As$_{2}$Te$_{5}$ in #12, at a temperature of 600 K
functional: r2SCAN+rVV10
median mean free path of heat carriers: 3.8 nm
thermal-conductivity-weighted median phonon group velocity: 1.4 km s⁻¹
median lifetime of heat-carrying phonons: 3.3 ps

AlTaO$_{4}$ in #30, at a temperature of 300 K
functional: r²SCAN
median mean free path of heat carriers: 42 nm
thermal-conductivity-weighted median phonon group velocity: 3.3 km s⁻¹
median lifetime of heat-carrying phonons: 10 ps

NaLi$_{2}$AsO$_{4}$ in #31, at a temperature of 600 K
functional: r²SCAN
median mean free path of heat carriers: 11 nm
thermal-conductivity-weighted median phonon group velocity: 3.3 km s⁻¹
median lifetime of heat-carrying phonons: 3.6 ps

Gd3WO6(BO3) in P63, at 300 K
functional: r²SCAN
median mean free path of heat carriers: 27 nm
thermal-conductivity-weighted median phonon group velocity: 2.5 km s⁻¹
median lifetime of heat-carrying phonons: 8.7 ps

KAuSe$_{2}$ in #127, at a temperature of 600 K
functional: r2SCAN+rVV10
median mean free path of heat carriers: 8.5 nm
thermal-conductivity-weighted median phonon group velocity: 1.8 km s⁻¹
median lifetime of heat-carrying phonons: 4.2 ps

Ca$_{2}$Zn$_{2}$P$_{3}$ in #12, at a temperature of 300 K
functional: r²SCAN
median mean free path of heat carriers: 32 nm
thermal-conductivity-weighted median phonon group velocity: 3.0 km s⁻¹
median lifetime of heat-carrying phonons: 9.5 ps

Ca3EuBr8 in R-3m, at 300 K
functional: r2SCAN+rVV10
median mean free path of heat carriers: 9.8 nm
thermal-conductivity-weighted median phonon group velocity: 1.6 km s⁻¹
median lifetime of heat-carrying phonons: 5.2 ps

Nb$_{4}$Co$_{5}$Bi$_{5}$ in #82, at a temperature of 300 K
functional: r²SCAN
median mean free path of heat carriers: 100 nm
thermal-conductivity-weighted median phonon group velocity: 2.3 km s⁻¹
median lifetime of heat-carrying phonons: 41 ps